We ran harmonic transition-state theory on rev-vdW-DF2 on I atom transfer from adsorbed SiClI3 to the Si-terminated (112) surface of tetragonal MoSi2, leaving SiClI2* (remark: this method missed its lab check on barriers; the saddle is mainly another motion than the bond's breaking; further bonds break past the saddle) and found that its log10 of the site-normalized backward rate constant in s⁻¹ at unit coverages, 300 °C is 8.8 and its log10 γ at 300 °C, γ = reaction probability per gas-surface collision is 0.0. When an O vacancy with added N near the interface of amorphous SiO2 on amorphous InGaZnO4 (6.4 Å into the amorphous InGaZnO4 from interface 1) is calculated with HISS (remark: one site in one model; shallow levels aren't counted; includes a wider rearrangement of the stack), the equilibrium charge state for EF = E_VBM of a-InGaZnO4 is 4 e and the stable charge q with the Fermi energy at the amorphous InGaZnO4 conduction-band edge is -1 e. We ran r2SCAN ΔSCF on an O atom (bonded to 3 Zr at 2.06 to 2.21 Å; 4.3 Å into the amorphous ZrO2 from the electrode's outer plane) in a stack of amorphous ZrO2 capacitor with TiN(001) electrodes (remark: atoms' shifts narrowly missed their lab check; one small model of the interface; the stack has a lower, rebuilt form; the oxide's binding energies are probably too high) and found that its BE(O 1s) from the Fermi level after calibration against a single measured line is 530.97 eV. We ran PBEsol on HSE06 geometries on N on the O site complexed with P on the Si site in α-quartz SiO2 (P3_221) (charge +1, spin 1/2, about C1 symmetry, nucleus: N with 1 P at 1.62 Å and 1 Si at 1.75 Å, part of the defect and with the most spin) (remark: the sign means little, as η is near 1) and found that its ¹⁴N nuclear quadrupole coupling constant is 4.40 MHz. When an adlayer of RuCp on Ru(10-11) (0.93 nm² surface supercell) is calculated with rev-vdW-DF2 (remark: not checked against measurements), the E_f per adsorbate at 1.1 nm⁻² (average, referenced to Ru(s), CH4(g) and H2(g)) is 4.29 eV, the E_f per adsorbate at 2.2 nm⁻² (average, referenced to Ru(s), CH4(g) and H2(g)) is 4.35 eV, the E_f per adsorbate at 3.2 nm⁻² (average, referenced to Ru(s), CH4(g) and H2(g)) is 4.43 eV and the E_f per adsorbate at 4.3 nm⁻² (average, referenced to Ru(s), CH4(g) and H2(g)) is 5.03 eV. When a Ga atom (neighbours O at 1.93, 1.94, 1.99 and 2.09 Å; nearest metal Zn at 2.90 Å; 1.97 Å from the defect) with the most spin in its sphere at an O vacancy (charge +1; the missing O was bonded to 1 In, 1 Ga and 1 Zn; nearest metals Ga at 2.0 Å, Zn at 2.0 Å, In at 2.9 Å, Ga at 3.1 Å and Ga at 3.2 Å) in non-crystalline In–Ga–Zn oxide with [In]:[Ga]:[Zn] = 1:2:1 is calculated with r2SCAN (remark: a learned potential made the glass; this form is never the stable one in HSE06), the s-projected atomic spin population (PAW sphere) is 0.093 electrons, the np↑ − np↓ within the atomic PAW sphere is 0.101 electrons and the d-orbital spin population in the atom's PAW sphere is 0.008 electrons. We ran r2SCAN on S substitution for Ni at the (111) TB in MnP-type NiSi (substitutional at the most compressed Ni site, one solute per 1.14 nm²) (remark: not checked against measurements) and found that its impurity segregation energy with respect to a substitutional lattice site in bulk NiSi (negative if bound) is -0.11 eV. When the reaction Si-H* + BCl3 → Si-BCl2* + HCl (ligand exchange on a hydrogen-ended surface) on dimerized Si0.5Ge0.5(100)-2×1 with one H adsorbed at each end of every dimer (surface cell area 1.22 nm²) is calculated with transition-state theory on HSE06-D3(BJ)//r2SCAN+rVV10 (remark: not checked against measurements; one random arrangement of the alloy), the log₁₀ of the rate of crossing the barrier from the gas, per free site, in s⁻¹, at p = 1 Torr and T = 100 °C is -12.5, the log₁₀ of the rate of crossing the barrier from the gas, per free site, in s⁻¹, at p = 1 Torr and T = 200 °C is -9.4, the log₁₀ of the rate of crossing the barrier from the gas, per free site, in s⁻¹, at p = 1 Torr and T = 300 °C is -7.4, the log₁₀ of the rate of crossing the barrier from the gas, per free site, in s⁻¹, at p = 1 Torr and T = 400 °C is -5.9, the log10 of the surface reaction rate constant in s⁻¹, starting from the adsorbed state, at 100 °C is -6.4 and the log10 of the surface reaction rate constant in s⁻¹, starting from the adsorbed state, at 200 °C is -2.4. We ran LAK on r2SCAN geometries on an O atom (neighbours Ga at 1.83 Å (which has 4 O), Ga at 1.87 Å (3 O), In at 2.34 Å (5 O); 2.72 Å from the defect) at an O vacancy (charge +1; the missing O was bonded to 2 Ga and 1 Zn; nearest metals Ga at 1.8 Å, Zn at 2.1 Å, Ga at 2.7 Å, Zn at 3.1 Å and Zn at 3.6 Å) in low-density non-crystalline InGaZnO4 (mass density 5.24 g/cm³) (remark: a learned potential made the glass; this form is never the stable one in HSE06) and found that its s-projected atomic spin population (PAW sphere) is 0.008 electrons and its np↑ − np↓ within the atomic PAW sphere is 0.047 electrons. When wurtzite Al0.83Sc0.17N with Gd on 16.7% of the cation sites (stress-free, one quasi-random Al32Sc8Gd8N48 cell) is calculated with r2SCAN+rVV10, the mean Bader net atomic charge on aluminum is 2.49 e, the mean Bader net atomic charge on gadolinium is 1.85 e, the mean Bader net atomic charge on scandium is 1.89 e and the mean Bader net atomic charge on nitrogen is -2.28 e. When Ta_Hf at the 180° domain wall on (010) in polar orthorhombic Hf0.5Zr0.5O2 (space group Pca2_1) (tetragonal distortion pattern retained, polar layers in registry, alternating (001) cation planes, q = +1, defect at fractional coordinates (0, 0, 0) of the nonpolar parent, 53 Å² of wall per defect) is calculated with PBEsol on r2SCAN+rVV10 geometries (remark: not checked against measurements; uncorrected for its images' field, which can attract the wall), the defect-to-DW binding energy (positive means attraction) is 0.185 eV and the magnitude of ΔE between the domains on either side of the wall is 0.000 eV. We ran RPBE at r2SCAN's lattice on an interstitial H atom complexed with an interstitial H atom in diamond cubic Si (charge 0, nearly D2d symmetry, local vibrational mode: the 3rd highest of 4, mainly a rattling of the whole H2 molecule) and found that its ω_harm (64-site cell, 1 k-point) is 749 cm^-1. We ran HSE06-D3(BJ)//r2SCAN+rVV10 on a full inhibitor layer of butylsilane (bound by SiH3(nBu) + H* → SiC4H11* + H2) on amorphous Al2O3 with 7.2 OH per nm² (1.11 nm² cell, 2.7 molecules per nm²) (remark: r2SCAN+rVV10 missed its lab check on layers' densities and losses; one patch of a glass that a learned potential made; sensitive to the site; the slab has a lower form) and found that its mean reaction energy per molecule is -1.45 eV and its reaction energy for re-adsorption of the most weakly bound molecule is -1.22 eV. We ran LDA on polar orthorhombic (Pca21) ZrO2 with Y on 6.25% of the cation sites and compensating vacancies on 1.56% of the O sites (Zr30Y2O63 SQS (one configuration), (111) film strained biaxially by -1%, collective polarization reversal, anions crossing the cation planes, Pbcm-mediated) (remark: the same calculation in r2SCAN+rVV10 missed its lab check; real films switch at far lower fields) and found that its intrinsic coercive field for forward switching, from the steepest slope of the energy path is 15.8 MV/cm and its intrinsic coercive field for backward switching, from the steepest slope of the energy path is 14.3 MV/cm. When the Σ29 (730)[001] symmetric tilt grain boundary in bcc Mo is calculated with r2SCAN + Landauer transport (remark: this method missed its lab check), the ASR (area-specific resistance) is 1.11 fΩ m², the ⟨R⟩, average electron reflection probability is 57.6 % and the specific Landauer conductance (per unit area) is 0.5167 ×10¹⁵ S/m². When the gas-phase dissociative ionization e⁻ + BF3(NHMe2) → BF2(NHMe2)⁺ + F + 2 e⁻ is calculated with B2GP-PLYP-D3(BJ)//ωB97X-D3(BJ) (remark: not checked against measurements), the thermochemical threshold at 0 K is 12.22 eV.